Calculated properties

Mn1 Rh5 (space group P4/mmm)
functional: SevenNet-0 (machine-learned potential)
remark: doubtful: it relaxed to a cell whose proportions differ from the given one's by over 8%
atomic volume: 14 A^3/atom

C4 Mo1 Zr3 (space group R-3m)
functional: PBEsol
E_f: -0.7 eV/atom

Ba4 Bi1 I5 (space group Immm), applied [010]–[001] shear of +1.12%
functional: HSE06
calculated energy band gap: 1.9 eV

Ni3Cu6Sn2Bi (space group P3m1)
functional: HSE06
atomic volume: 14 A^3/atom

Sr6AsP2At3 (space group C2/m), +1% uniaxial strain along [100]
functional: PBEsol
remark: doubtful
electron band mass: 0.42 m₀

Au3 V1 (space group Pm-3m)
functional: MACE-MPA-0 (machine-learned potential)
minimum optical phonon frequency ω_min at the Γ point (imaginary modes negative): 64.76 cm⁻¹

fcc Ar
functional: rVV10
remark: doubtful
mh* (harmonic average over directions): 2.316 m₀

Ag1 Nb1 O3 (space group C2/m)
functional: PBEsol
theoretical density: 5.797 g/cm³
mean nearest-neighbor separation: 1.941 Å
a-axis lattice constant: 9.505 Å
cell length c: 7.168 Å
interaxial angle β in the conventional cell: 93.10 deg
average distance from the Ag site to its 2 nearest neighbors: 2.084 Å
measured: Ag1 Nb1 O3 (phase not stated): density 6.8 g/cm³ (theoretical (X-ray) density)

Ni2 Si6 Ti1 (space group P-3m1), (0001) biaxial strain, ε = -2%
functional: MACE-MPA-0 (machine-learned potential)
strain energy per atom: 8.660 meV/atom
average in-plane stress (σxx + σyy)/2 (tensile > 0): -4.751 GPa

InSbCl6 (space group C2/m)
functional: PBEsol
minimum optical phonon frequency ω_min at the Γ point (imaginary modes negative): -61.40 cm⁻¹

Hg1 Mg1 Se4 Sn2 (space group Cmmm)
functional: PBEsol
atomic volume: 24 A^3/atom

rutile VO2
functional: PBEsol
total magnetic moment per atom: 0.3 Bohr magnetons per atom